formula & system & functional & remark & log10 of the net rate per site in s⁻¹ at 150 °C, ignoring competing reactions & log10 of the net rate per site in s⁻¹ at 250 °C, ignoring competing reactions & log10 of the net rate per site in s⁻¹ at 350 °C, ignoring competing reactions \\
\hline
a-SiO$_{2}$ (4.1 OH/nm²) & reaction O-H* + HfCl4 → O-HfCl3* + HCl at a full inhibitor layer of pivalic acid (bound by tBuCOOH + OH* → C5H9O2* + H2O; 2.8 per nm²), less one molecule per cell,, supercell area 1.45 nm², p$_{gas}$ = 10 Pa & transition-state theory on optB88-vdW//r²SCAN+rVV10 & not checked against measurements; one patch of a glass that a learned potential made; the slab has a lower form; with estimated vibrations & 4.2 & 4.1 & 4.0 \\